C10H8CaF4O6 [No. 15]
functional: r2SCAN+rVV10
NN H–O separation: 0.98 Å
NN H–C separation: 1.09 Å
NN C–O separation: 1.25 Å
NN C–F separation: 1.33 Å
nearest-neighbour spacing d(C–C): 1.38 Å
NN Ca–O separation: 2.31 Å

CsHF [No. 139]
functional: r2SCAN+rVV10
nearest-neighbour spacing d(H–H): 0.76 Å
NN H–F separation: 2.27 Å
NN Cs–F separation: 2.85 Å

ordered LaIr2Sn1.5Ge0.5 [No. 115]
functional: DFT (r2SCAN)
NN Ir–Ge separation: 2.59 Å
NN Ir–Sn separation: 2.59 Å
NN La–Ir separation: 3.40 Å

InCrTe2 [P-3m1]
functional: r2SCAN+rVV10
NN Cr–Te separation: 2.78 Å
NN In–Te separation: 3.32 Å

K3TmSc2O6 [No. 12]
functional: DFT (r2SCAN)
NN Sc–O separation: 2.16 Å
NN Tm–O separation: 2.24 Å
NN K–O separation: 2.68 Å

Ti5GaSb2 [No. 140]
functional: DFT (r2SCAN)
nearest-neighbour spacing d(Ga–Ga): 2.59 Å
nearest-neighbour spacing d(Ti–Ti): 2.59 Å
NN Ti–Ga separation: 2.72 Å
NN Ti–Sb separation: 2.74 Å

HfMn [No. 227]
functional: DFT (r2SCAN)
nearest-neighbour spacing d(Mn–Mn): 2.56 Å
NN Hf–Mn separation: 2.85 Å

LiPb2InI6 [No. 146]
functional: r2SCAN+rVV10
NN Li–I separation: 3.02 Å
NN Pb–I separation: 3.18 Å
NN In–I separation: 3.32 Å

LaMgCuZn [No. 216]
functional: DFT (r2SCAN)
NN La–Zn separation: 3.02 Å
NN Mg–Cu separation: 3.02 Å

Ba2Co(PO4)2 [P21/c]
functional: r2SCAN+U
NN P–O separation: 1.52 Å
NN Co–O separation: 2.06 Å
NN Ba–O separation: 2.64 Å

BeMoN2 [P63mc]
functional: DFT (r2SCAN)
NN Be–N separation: 1.61 Å
NN Mo–N separation: 2.05 Å

ScHf2NiIr2Al3 [Amm2]
functional: DFT (r2SCAN)
NN Ni–Al separation: 2.43 Å
NN Ir–Al separation: 2.71 Å
NN Hf–Ir separation: 2.73 Å
NN Sc–Ir separation: 2.78 Å

Ca2AlRuO6 [No. 123]
functional: DFT (r2SCAN)
NN Al–O separation: 1.88 Å
NN Ru–O separation: 1.89 Å
NN Ca–O separation: 2.68 Å

K2MgSi4O10 [No. 2]
functional: DFT (r2SCAN)
NN Si–O separation: 1.57 Å
NN Mg–O separation: 1.96 Å
NN K–O separation: 2.59 Å

Y3MgZn4 [No. 166]
functional: DFT (r2SCAN)
NN Y–Zn separation: 2.93 Å
NN Mg–Zn separation: 3.02 Å

CuZn3 [P63/mmc]
functional: DFT (r2SCAN)
NN Cu–Zn separation: 2.61 Å